DFT results

Co6Fe (space group R-3m, #166) / r²SCAN / number of electrons in occupied 3d states per Fe atom 6.7 / normalized first moment of the occupied Fe 3d projected density of states about EF -3.27 eV / number of electrons in occupied 3d states per Co atom 7.7 / normalized first moment of the occupied Co 3d projected density of states about EF -3.23 eV
Co6Ge2Si (space group Amm2, #38) / r²SCAN / bulk elastic modulus 195 GPa